Computed values

One H2O molecule in amorphous organosilicate dielectric (SiCOH) with a CH2 bridge fraction of 0.25 (model composition Si32C16O48H32) (at one cell's lowest site, centred 2.35 Å from the nearest atom of the undisturbed glass, closest contact H to O 2.20 Å) was studied in r2SCAN on r2SCAN+rVV10 geometries (remark: not checked against measurements; the glass is a bond-switching model), where its insertion energy (from the gas phase, negative when bound) equals -0.43 eV.
gaseous Sc(OMe) (name: methoxoscandium) was studied in r2SCAN-D4//ωB97X-D3(BJ) (remark: not checked against measurements; not a one-electron transition, so may not be a spectrum's first strong band), where its VIE equals 5.88 eV.
An inhibitor layer of pyridine (bound by pyridine → C5H4N* + H*) on clean C54-TiSi2(001) surface (1.57 nm² cell) was studied in rev-vdW-DF2//r2SCAN+rVV10 (remark: r2SCAN+rVV10 missed its lab check on layers' densities and losses; the slab has a lower form), where its areal density at saturation (limit: no sites left, or further molecules bound more than 1.0 eV less strongly than the first) equals 3.8 molecules per nm².
K on the Ga site in wurtzite gallium mononitride in P6_3mc (net spin 2 μB at charge 0 and 1 μB at charge -1) was studied in DD-r2SCAN (remark: the spin is unsure), where its acceptor level (0/1−) above E_v equals 1.47 eV and its acceptor level (0/1−) below E_c equals 2.22 eV.
The band of the O-H stretch of OH bonded to Si (one mode per cell) at the reacting site before the step O-H* + O-MoCl4* → (O)2MoCl3* + HCl (earlier: MoCl5 binds at O-H and loses Cl as HCl) on SiO2 (amorphous, surface OH: 4.1 nm⁻²) (1.5 nm² cell) was studied in r2SCAN+rVV10 (remark: not checked against measurements; one small patch, and a learned potential made the glass), where its IR intensity per cell with the field normal to the surface equals 63 km/mol.
Within RPBE//rev-vdW-DF2, the elementary step Rh(cyclo[CCHCHCHCH])(COD)* → Rh(COD)* + cyclo[CCHCHCHCH]* over Rh(211) (cod: 1,5-cyclooctadiene) (remark: no saddle, and the path may rise further) is found to have an E_a along the proposed path (from the adsorbed reactant) of 0.51 eV.
Within PBEsol on rescaled r2SCAN geometries, a free-standing (100) nanofilm (thickness 3.14 nm) of IrAl in Pm-3m (21 atomic layers, both faces Al-terminated, 300 K, current along [010]) (remark: not checked against measurements) is found to have a width-normalised Sharvin conductance G_Sh/W of 16.2 G₀/nm, a Sharvin conductance per unit area of 0.401 ×10¹⁵ S/m², a ballistic G/A as a fraction of the bulk value of 1.17, a σ/σ_bulk (same constant τ) of 0.961 and a ratio of majority-spin to total ballistic conductance of 54 %.
Within r2SCAN+rVV10, the reaction [S]* + Hf(NO3)4 → NO3* + [S]Hf(NO3)3* at a full inhibitor layer of butanethiol (bound by BuSH → C4H9* + S* + ½ H2; 2.7 per nm²), less one molecule per cell, on bare tungsten(110) (1.48 nm² cell) (remark: not checked against measurements; other bonds change too) is found to have an E(adsorbed products) − E(separated reactants) of -11.77 eV and a reaction energy to the fully separated products, referenced to the separated reactants of -3.84 eV.
A surface Mo atom (bonded to 10 Mo, and to Ge of the adsorbate; 0.1 Å above the adsorbate-free surface's top heavy atom) beside reacted GeH4 (split into GeH (on Mo) and 3 × H (on Mo)) on clean (110) surface of molybdenum (coverage 0.89 per nm²) was studied in RPBE ΔSCF on r2SCAN+rVV10 geometries (remark: its lab check passed, but had no case like this; other products may be lower), where its Mo 3d5/2 core-level binding energy relative to E_F (calibrated against one experimental peak) equals 227.74 eV and its E_B(Mo 3d5/2) − E_B(substrate Mo 3d5/2) equals -0.16 eV.
The reaction Hf(MeCp)2Me2 → Hf(MeCp)Me2* + MeCp* (Hf(MeCp)2Me2 = dimethylbis(methylcyclopentadienyl)hafnium) on bare platinum(111) (1.07 nm² cell) was studied in optB88-vdW//r2SCAN+rVV10 (remark: r2SCAN+rVV10 missed its lab check on barriers; a higher saddle may lie on the way; a lower, reacted state exists; crowded by its periodic images; its electronic state is in doubt; the saddle may be that of another motion), where its reaction barrier from the adsorbed state equals 0.12 eV.
Within detailed balance with unit sticking on r2SCAN+rVV10//rev-vdW-DF2, SiCl2 adsorbed on Si-terminated tetragonal MoSi2(112) (remark: the same calculation in rev-vdW-DF2 missed its lab check on binding energies) is found to have a log10(k_d/s⁻¹) for desorption at 200 °C of -8.7, a log10(k_d/s⁻¹) for desorption at 300 °C of -4.2 and a log10(k_d/s⁻¹) for desorption at 400 °C of -1.1.
the Σ27 (115)[1-10] symmetric tilt grain boundary in rock-salt TaC was studied in DFT (PBEsol) (remark: not checked against measurements), where its work of separation, W_sep equals 3.02 J m-2.
A Zn atom (bonded to 4 O; 3.50 Å from the defect) at interstitial H (charge -1; as a hydroxyl; nearest metals Zn at 2.5 Å, Ga at 2.6 Å, Zn at 2.6 Å, Zn at 2.6 Å and Zn at 2.6 Å) in non-crystalline Ga-Zn oxide of metal composition Ga:Zn = 1:1 was studied in r2SCAN meta-GGA (remark: such values missed their lab check; a learned potential made the glass; it may ionize in a larger cell; metals trap two of the electrons, and in HSE06 such forms are almost never as stable as charge +1; includes a lasting rearrangement of the glass), where its nuclear quadrupole coupling constant C_Q of ⁶⁷Zn equals -24.9 MHz and its asymmetry η_Q of the quadrupole coupling tensor equals 0.70.
Ir on the Si site in 4H-carborundum (on the hexagonal site of Si, net spin 1 μB at charge 0 and 2 μB at charge -1) was studied in r2SCAN meta-GGA (remark: such barriers missed their lab check, and real ones can be far lower), where its Marcus electron-capture barrier, q = 0 equals 0.12 eV.
SiH2I on Si-terminated CoSi2(111) with 6.3 I atoms per nm² preadsorbed (1.12 nm² cell) was studied in RPBE//rev-vdW-DF2 (remark: the same calculation in rev-vdW-DF2 missed its lab check on clean surfaces), where its formation energy referenced to gas-phase SiH4, HI and H2 equals 0.36 eV and its shift in adsorption energy vs. the clean surface (positive if weaker) equals 1.45 eV.
Within r2SCAN on r2SCAN+rVV10 geometries, an m-ZrO2 (-111) slab in vacuum (P21/c, 3 cation layers) (bare) (remark: not checked against measurements) is found to have a surface energy (mean of both faces) of 1.14 J m-2, a ΔE vs. bulk monoclinic (P21/c) of 527.3 meV per cation and an unsigned vacuum potential jump ΔV_vac between opposite faces of 0.00 eV.